When rock-salt NbC [Fm-3m] is calculated with DFT (r2SCAN), the D(E) averaged from about 0.2 eV below to about 0.2 eV above EF is 0.353 states/eV per atom and the average Fermi velocity is 8.444 10⁵ m/s. We ran DFT-PBE on CsLaBi2O7 [P4/mmm] (in the CsLaNb2O7 lattice) (remark: doubtful) and found that its D(E) averaged from about 0.4 eV below to about 0.4 eV above EF is 0.081 states/eV per atom. When ScAlO3 [C2/m] is calculated with hybrid DFT (HSE06), the calculated band gap is 6.17 eV. We ran MACE-MPA-0 (machine-learned potential) on CeLaRu4 [F-43m] (under an applied pressure of 16 GPa) and found that its volume per atom is 17.0 Å³ per atom.